Calculated properties

We ran B2GP-PLYP-D3(BJ)//ωB97X-D3(BJ) on gaseous Si(tBu)Cl2 (name: (tert-butyl)dichlorosilicon) and found that its adiabatic electron affinity is 2.18 eV.
We ran DFT-HSE06 on Te on O's site in monoclinic HfO2 (P21/c) (on the O site with 4 Hf neighbours at a mean 2.20 Å, net spin 0 μB at charge +4 and 1 μB at charge +3) (remark: it has rearranged away from the named sites; one charge is never the lowest (negative U); an unsure charge correction; such values missed their lab check) and found that its relaxation energy (charge +4, from the geometry of charge +3) is 1.58 eV, its Huang Rhys factor (charge +4, from the geometry of charge +3) is 45, its effective phonon energy (charge +4, along the +4/+3 configuration coordinate) is 31 meV, its relaxation energy (charge +3, from the geometry of charge +4) is 1.44 eV, its Huang Rhys factor (charge +3, from the geometry of charge +4) is 49 and its effective phonon energy (charge +3, along the +4/+3 configuration coordinate) is 25 meV.
When interstitial F next to interstitial H in InGaZnO4 (P2/m) (Ga and Zn ordered in rows, charge +1, spin 1/2, about C1 symmetry, nucleus: O with 1 Ga at 1.91 Å and 2 Zn at 2.01 to 2.02 Å, with the most spin) is calculated with DFT-HSE06 (remark: a lower, rearranged state exists), the isotropic ¹⁷O hyperfine coupling a is -59.5 MHz, the axial ¹⁷O hyperfine coupling b (A∥ = a + 2b) is -95.3 MHz, the quadrupole coupling eQVzz/h of ¹⁷O is -8.33 MHz, the field-gradient asymmetry η is 0.20, the net spin on the atom (in its Voronoi cell) is 0.591 electrons and the net s spin on the atom (in its PAW sphere) is 0.012 electrons.
We ran r2SCAN+rVV10 on a rearranged form of amorphous Si3N4 with NH2 and NH, after adsorbing 3.4 HCl per nm² (1.16 nm² cell) (remark: a rebuilt layer, which a real surface needn't reach; one patch of a glass that a learned potential made) and found that its mean Bader charge before the modification (surface Si bonded to 1 Cl of the added atoms) is 3.20 e, its mean Bader charge after the modification (surface Si bonded to 1 Cl of the added atoms) is 3.18 e, its mean length of the intact back bonds to N before the modification (surface Si bonded to 1 Cl of the added atoms) is 1.725 Å and its mean length of the intact back bonds to N after the modification (surface Si bonded to 1 Cl of the added atoms) is 1.709 Å.
When the H-loss channel forming SiHI₂⁻ in DEA to gaseous SiH₂I₂ is calculated with PBE0-D3(BJ)//ωB97X-D3(BJ) (remark: not checked against measurements), the thermochemical threshold energy at 0 K is 0.81 eV.
We ran r2SCAN+rVV10//rev-vdW-DF2 on hydrogen abstraction from NH₃* by hfac* yielding NH₂* and Hhfac* on the (0001) face of ruthenium (Hhfac: hexafluoroacetylacetone (enol), hfac: hexafluoroacetylacetonate) (remark: not checked against measurements) and found that its reaction energy (each species adsorbed separately) is 0.32 eV.
We ran optB88-vdW//r2SCAN+rVV10 on the reaction Si-H* + MoOCl4 → Si-(MoOCl4·H)* on 4H-SiC(0001) with 1 ML of H (one atop each surface Si) (in-plane cell area 0.98 nm²) (remark: not checked against measurements; on the hexagonally stacked one of this polytype's two terraces) and found that its reaction energy (from the separated reactants to the adsorbed products) is -0.42 eV.
We ran binary-encounter-Bethe (BEB) theory on Hartree-Fock orbitals with an ωB97M-V threshold on gaseous Hf(iPr)Cl3 (name: trichloro(isopropyl)hafnium) (remark: not checked against measurements; Hartree-Fock's electronic state may differ from DFT's) and found that its total electron-impact ionization cross section at 10 eV is 0.0874 Å², its total electron-impact ionization cross section at 12 eV is 0.392 Å², its total electron-impact ionization cross section at 15 eV is 2.02 Å², its total electron-impact ionization cross section at 20 eV is 7.01 Å², its total electron-impact ionization cross section at 30 eV is 13.8 Å² and its total electron-impact ionization cross section at 50 eV is 19.3 Å².
We ran ωB97M-V//ωB97X-D3(BJ) on gaseous Ge(CF3) (name: (trifluoromethyl)germanium) and found that its ground-state spin multiplicity is 2.
We ran scalar-relativistic PBE0 on an isolated system of one neutral rubidium atom and one neutral tungsten atom (for the lowest-energy unrestricted determinant found) (remark: unlike r2SCAN's) and found that its net number of unpaired spins (0.35 Å apart) is 1 and its net number of unpaired spins (1.8 Å apart) is 3.
We ran rev-vdW-DF2 on r2SCAN+rVV10 geometries on one NH3 molecule in a-SiCN:H with 39 at.% H (modeled as Si₃₆N₂₂C₂₈H₅₄) (energetically preferred site in one glass model, centered 0.33 Å from the nearest atom of the unperturbed network, closest approach N–Si at 1.80 Å) (remark: not checked against measurements; the glass is a bond-switching model; bonds of the glass change) and found that its solution energy (from the free gas, negative if bound) is -1.03 eV.
We ran r2SCAN + SOC on YPd (Cmcm) (remark: not checked against measurements) and found that its product ρλ of resistivity and mean free path (constant mean free path, along a) is 12.2 ×10⁻¹⁶ Ω m², its product ρλ of resistivity and mean free path (constant mean free path, along b) is 22.8 ×10⁻¹⁶ Ω m², its product ρλ of resistivity and mean free path (constant mean free path, along c) is 8.89 ×10⁻¹⁶ Ω m² and its product ρλ of resistivity and mean free path (constant mean free path, averaged over directions) is 12.6 ×10⁻¹⁶ Ω m².
When gaseous InMe2(dmae) (name: (2-dimethylaminoethoxo)dimethylindium) is calculated with r2SCAN-D4//ωB97X-D3(BJ) (remark: not checked against measurements; the ion is at best metastable), the anion vertical detachment energy (the anion is rearranged) is 1.59 eV.
We ran LC-ωPBE-D3(BJ)/SMD//B3LYP-D4 on In–O bond breaking mediated by two HF in the In₂O₃ model compound In(OH)₂(H₂O)-OIn(OH)₂(H₂O) in water (pathway with the new ligand coordinating to the metal first, 3 additional explicit waters, preformed etchant complex at 1 mol/L) (remark: this method missed its lab check; includes the metal's uptake of water; the metal may hold too few waters; forms with a further bridge, which can be much lower, were left out) and found that its Gibbs energy of the reactant complex relative to the separated reactants (25 °C) is -77.3 kJ/mol, its Gibbs energy of the first transition state relative to the separated reactants (In-F forms and H transfer, 25 °C) is -57.3 kJ/mol, its Gibbs energy of the intermediate relative to the separated reactants (with the bond whole and a new group other than water on the metal, 25 °C) is -104.6 kJ/mol, its Gibbs energy of the second transition state relative to the separated reactants (In-O breaks, 25 °C) is -66.7 kJ/mol and its Gibbs energy of the product complex relative to the separated reactants (25 °C) is -84.3 kJ/mol.
We ran ωB97M-V//r2SCAN+rVV10 on the reaction [C2H5O]* + Mo(cht)(CO)3 → [C2H5O]Mo(cht)(CO)2* + CO (Mo(cht)(CO)3 = tricarbonyl(cycloheptatriene)molybdenum) at a full inhibitor layer of ethanol (bound by EtOH + OH* → C2H5O* + H2O; 5.4 per nm²) on a-Al₂O₃ slab with 7.2 surface OH per nm² (in-plane cell area 1.11 nm²) (remark: not checked against measurements; one patch of a glass that a learned potential made; the separated products may be too high; the slab has a lower form) and found that its reaction energy (from the separated reactants to the separated products) is 0.92 eV.
We ran r2SCAN-D4//ωB97X-D3(BJ) on the gas-phase dissociation GeMe3F → GeMe3 + F (remark: not checked against measurements) and found that its bond dissociation energy at 0 K is 5.69 eV.